compound  symmetry  method  remark  formation energy from the elements [eV/atom]  lab value
WHfS3Te  P3m1  MACE-MPA-0 (machine-learned potential)  doubtful: it includes the strain energy of another functional's geometry  -0.70  -
Ga₂AlAsSb₂  Imm2, orthorhombic  DFT-PBEsol  -  -0.19  -
GeSi₅C₆  P3m1, trigonal  PET-OMat-S (machine-learned potential)  -  -0.15  -
K2WAuF6  Fm-3m  DFT-PBEsol  doubtful: a missing or small moment may come from starting with too little spin, or none  -1.93  -
ordered ZrSi₁.₅Ge₂.₅  R3m, rhombohedral  r2SCAN+rVV10  doubtful: it includes the strain energy of another functional's geometry  0.15  -
SrSO3  P21/m  SevenNet-0 (machine-learned potential)  -  -2.21  SrSO3 (phase not stated): formation enthalpy -1177 kJ/mol (298 K)
L11 CuNi  R-3m, rhombohedral  revTPSS  doubtful: it includes the strain energy of another functional's geometry  0.02  -
InGaAlAs₃  Pmm2, orthorhombic  PET-OMat-S (machine-learned potential)  -  -0.33  -
InAlO₃  P6₃/mmc, hexagonal  DFT-PBE  -  -2.23  -
ZrCrN₂  R-3m, rhombohedral  MACE-MPA-0 (machine-learned potential)  -  -1.00  -
ordered PdGe₀.₅Si₀.₅  P2₁/m, monoclinic  DFT (r2SCAN)  doubtful: it includes the strain energy of another functional's geometry  -0.47  -
ordered NiIn₁.₂₅Ga₀.₇₅  P-43m, cubic  DFT (LDA)  doubtful: it includes the strain energy of another functional's geometry  -0.14  -
Sn₄S₅TeSe₂  Cm, monoclinic  SCAN  doubtful: it includes the strain energy of another functional's geometry  -0.37  -
WMoGeSi3  Cm  optB88-vdW  -  -0.08  -
CdZnSe2  R-3m  PET-MAD-S 1.6 (machine-learned potential)  -  -0.59  -
CaCuGaP₂  I-4m2, tetragonal  DFT-PBEsol  -  -0.52  -